a-InGaZnO₄ (cooling rate 3 K/ps), O atom (bonded to 3 Ga and 1 Zn at 1.93 to 2.29 Å), sample 4, generated by quenching, no defect introduced
functional: HSE06 on r2SCAN geometries
remark: such values missed their lab check; a learned potential made the glass; the sign means little, as η is near 1
¹⁷O quadrupolar coupling constant C_Q: -2.82 MHz